| Formula | Symmetry | Case | Theory | Remark | Result |
|---|---|---|---|---|---|
| Ta2Ru5Co | #123 | neutral point defect V_Ru (next to 8 Ru and 4 Ta), 32-atom supercell | r²SCAN+rVV10 | - | average DOS within approximately ±0.4 eV of the Fermi level 1.057 states/eV per atom |
| La3N2S | P-3m1 | neutral C interstitial, 24-atom cell | DFT-HSE06 | - | average DOS within approximately ±0.4 eV of the Fermi level 0.180 states/eV per atom |
| ZrWN | #129 | neutral point defect N_i, 24-atom supercell | DFT-r2SCAN | - | average DOS within approximately ±0.4 eV of the Fermi level 0.653 states/eV per atom |
| 2H-NbS2 | - | point defect Au_Nb, 1 in every 8 substituted | SCAN | doubtful: the cells may differ in a second way, such as a distortion that only some of them made, so their differences needn't come from the stated change | average DOS within approximately ±0.4 eV of the Fermi level 0.426 states/eV per atom |
| RhCo8S8 | #139 | point defect Sn_Co, 1 in every 16 substituted | DFT-r2SCAN | - | average DOS within approximately ±0.4 eV of the Fermi level 0.519 states/eV per atom |
| Hf5TaC4N2 | #164 | - | DFT-PBEsol | - | average DOS within approximately ±0.4 eV of the Fermi level 0.195 states/eV per atom |
| Mg2Sc2Ag3Zn | #115 | neutral point defect Ag_Sc, 32-atom supercell | DFT-r2SCAN | - | average DOS within approximately ±0.4 eV of the Fermi level 0.511 states/eV per atom |
| Ta2W2Mo3P7 | #156 | point defect Fe_W (site 1 of 2), 1 in every 8 substituted | DFT-PBEsol | - | average DOS within approximately ±0.4 eV of the Fermi level 0.374 states/eV per atom; spin polarisation near the Fermi level 0.89 %; total spin moment ms of the cell 2.321 μ_B; largest local spin magnetic moment μ_spin 1.813 μ_B |
| A15 Cr3Ge | - | point defect Mn_Ge, 1 in every 8 substituted | DFT (LDA) | - | average DOS within approximately ±0.4 eV of the Fermi level 0.832 states/eV per atom; spin polarisation near the Fermi level 0.52 %; largest local spin magnetic moment μ_spin 0.408 μ_B |
| L12 FePd3 | #221 | point defect Cu_Pd, 1 in every 24 substituted | HSE12 | - | average DOS within approximately ±0.4 eV of the Fermi level 0.296 states/eV per atom; spin polarisation near the Fermi level -15.60 %; total spin moment ms of the cell 36.22 μ_B; largest local spin magnetic moment μ_spin 3.914 μ_B |
| Y2NiZn7 | #115 | neutral point defect Ni_Zn (site 5 of 5), 30-atom supercell | DFT-HSE06 | - | average DOS within approximately ±0.4 eV of the Fermi level 0.457 states/eV per atom |
| HfZrAsP | P-3m1 | Ti substituting for Hf, 1 in 8 | DFT-r2SCAN | - | average DOS within approximately ±0.4 eV of the Fermi level 0.283 states/eV per atom |
| V6RhCo | #200 | - | HLE17 | - | average DOS within approximately ±0.4 eV of the Fermi level 1.267 states/eV per atom |
| Ir3InAl2 | P4/mmm | Si substituting for In, 1 in 4 | DFT-HSE06 | doubtful | average DOS within approximately ±0.4 eV of the Fermi level 0.177 states/eV per atom |
| Hf4NbN4 | #87 | neutral point defect N_i, 36-atom supercell | DFT-PBEsol | - | average DOS within approximately ±0.4 eV of the Fermi level 0.317 states/eV per atom |
| PdSnTe4 | P2/m | - | DFT-PBEsol | - | average DOS within approximately ±0.4 eV of the Fermi level 0.455 states/eV per atom |
| Al2W5 | #166 | - | r²SCAN+D3(BJ) | - | average DOS within approximately ±0.4 eV of the Fermi level 0.668 states/eV per atom |
| ZrNi8Zn3 | #156 | neutral point defect V_Zn (next to 12 Ni and 4 Zn), 36-atom supercell | r²SCAN+rVV10 | - | average DOS within approximately ±0.4 eV of the Fermi level 1.015 states/eV per atom |
| Ba2AuTe2F2 | P-4m2 | neutral F vacancy (site 2 of 2), 28-atom cell | r²SCAN+SOC | - | average DOS within approximately ±0.4 eV of the Fermi level 0.387 states/eV per atom |
| Y6PdBi2 | #157 | neutral point defect V_Y (11-fold site), 27-atom supercell | HISS | - | average DOS within approximately ±0.4 eV of the Fermi level 0.806 states/eV per atom |
| Sr2Zn3Ga4Ge | #115 | neutral point defect Ge_Zn (5-fold site), 30-atom supercell | DFT-PBEsol | - | average DOS within approximately ±0.4 eV of the Fermi level 0.306 states/eV per atom |
| L12 MnNi3 | - | point defect Li_Ni, 1 in every 24 substituted | DFT-PBEsol | - | average DOS within approximately ±0.4 eV of the Fermi level 1.147 states/eV per atom; spin polarisation near the Fermi level 19.70 %; total spin moment ms of the cell 35.66 μ_B; largest local spin magnetic moment μ_spin 3.101 μ_B |
| 6R-CaSi2 | #166 | - | DFT-PBEsol | - | average DOS within approximately ±0.4 eV of the Fermi level 0.196 states/eV per atom |
| W3Cr2N5 | #187 | point defect Ti_W (site 2 of 2), 1 in every 12 substituted | DFT-HSE06 | doubtful: the cells may differ in a second way, such as a distortion that only some of them made, so their differences needn't come from the stated change | average DOS within approximately ±0.4 eV of the Fermi level 0.406 states/eV per atom |